First-principles data

Formula; Space group; Method; DOS near E_F (about ±0.2 eV) [states/eV per atom]
cubic CuAg₃; Pm-3m, cubic; DFT-HSE06; 0.209